r2SCAN+U+rVV10 run on K₂WBr₂Cl₄ (I4/m) finished: mean energy of the filled chlorine 3p states measured from the valence band edge = -2.45 eV
r2SCAN+rVV10 run on K₅PaTe₅ (C2/m) finished: mean energy of the filled tellurium 5s states measured from the valence band edge = -9.48 eV, Te 5p orbital occupancy per atom = 4.8, mean energy of the filled tellurium 5p states measured from the valence band edge = -1.03 eV
r2SCAN+rVV10 run on cubic GeTe (Fm3̄m) finished: mean energy of the filled tellurium 5p states measured from the valence band edge = -3.28 eV
r2SCAN+rVV10 run on CsTlZn₂Cl₆ (C2/c) finished: mean energy of the filled zinc 3d states measured from the valence band edge = -5.61 eV, Cl 3p orbital occupancy per atom = 5.7, mean energy of the filled chlorine 3p states measured from the valence band edge = -2.02 eV
r2SCAN+U run on Rb₂PuCl₅ (Pnma) finished: mean energy of the filled chlorine 3p states measured from the valence band edge = -2.46 eV
r2SCAN+rVV10 run on Ba2SnS4 (P21/m) finished: mean energy of the filled sulfur 3p states measured from the valence band edge = -1.68 eV
DFT-r2SCAN run on chalcopyrite BeSnAs₂ finished: mean energy of the filled arsenic 4p states measured from the valence band edge = -3.00 eV
r2SCAN+rVV10 run on RbZnPuTe₃ (Cmcm) finished: mean energy of the filled plutonium 5f states measured from the valence band edge = -0.84 eV, Te 5s orbital occupancy per atom = 1.7, mean energy of the filled tellurium 5s states measured from the valence band edge = -10.86 eV, Te 5p orbital occupancy per atom = 4.7, mean energy of the filled tellurium 5p states measured from the valence band edge = -2.27 eV
r2SCAN+rVV10 run on KBa₂USe₅ (Immm) finished: mean energy of the filled uranium 5f states measured from the valence band edge = -1.01 eV, Se 4p orbital occupancy per atom = 4.8, mean energy of the filled selenium 4p states measured from the valence band edge = -1.79 eV
r2SCAN+U run on Cs₂LiCeBr₆ elpasolite finished: mean energy of the filled bromine 4p states measured from the valence band edge = -2.37 eV
r2SCAN+rVV10 run on Ba₂ThMg₂Bi₄ (C2/m) finished: mean energy of the filled bismuth 6s states measured from the valence band edge = -10.58 eV, Bi 6p orbital occupancy per atom = 4.5, mean energy of the filled bismuth 6p states measured from the valence band edge = -2.07 eV
DFT-r2SCAN run on TlV₅S₈ (Cm) finished: mean energy of the filled sulfur 3p states measured from the valence band edge = -3.67 eV